PBE0-D3(BJ)/SMD//B3LYP-D4 run on acid hydrolysis of the Si–N bond in the silicon nitride cluster model Si(NH2)3-N(SiH3)2 by H3O⁺ in aqueous solution, associative attack at 1 molar etchant, with 3 more water molecules included explicitly (remark: this method missed its lab check) finished: ΔG(INT3, adduct) vs. separated reactants at 25 °C = -93.9 kJ/mol, relative Gibbs energy of intermediate 4 (adduct, 25 °C, separated reactants taken as zero) = -25.6 kJ/mol, relative Gibbs energy of TS5 (H transfer, 25 °C, separated reactants = 0) = -20.2 kJ/mol, G(fifth intermediate, adduct) − G(separated reactants) at 25 °C = -29.1 kJ/mol, Gibbs free energy of TS6 (Si-N bond cleavage) relative to the separated reactants at 25 °C = -22.0 kJ/mol, free energy of the product complex with respect to the isolated reactants at 25 °C = -103.9 kJ/mol